Computed values

Within r²SCAN, Ta<sub>4</sub>NbCr<sub>3</sub>C<sub>4</sub> (Pm) is found to have a d<sub>min</sub>(Cr–first shell) of 1.998 Å and a longest center-to-vertex distance in the Cr coordination polyhedron of 2.029 Å.